Calculated properties

crystal, space group, system, method, result
monoclinic Y3Zn4Ga4, C2/m, "neutral interstitial oxygen (O_i), supercell size: 33 atoms", r²SCAN+D3(BJ), mean density of states in a window of roughly ±0.4 eV centred on EF 0.227 states/eV per atom
Chevrel-phase SrMo6S8, -, "phosphorus substituting for sulfur (P_S) (3-fold site), 1 out of 16", DFT-PBEsol, mean density of states in a window of roughly ±0.4 eV centred on EF 0.556 states/eV per atom
tetragonal IrCo2Al3, P4/mmm, "indium substituting for iridium (In_Ir), 1 out of 4", DFT-HSE06, mean density of states in a window of roughly ±0.4 eV centred on EF 0.208 states/eV per atom; spin polarization near the Fermi level 3.57 %; largest atomic spin magnetic moment 1.170 μ_B
monoclinic Ru6ZnSi5, C2/m, -, BEEF-vdW, mean density of states in a window of roughly ±0.4 eV centred on EF 0.322 states/eV per atom